Calculated properties

1. bare ZrN(100), ordered monolayer of the carboxylic acid C7H6O2 (R-COOH → RCOO* + ½ H2, R = phenyl), 4.77 molecules per nm², 2 per cell: optB88-vdW on rev-vdW-DF2 geometries (remark: not checked against measurements; noisy by about 0.05 eV) bare-substrate work function 2.71 eV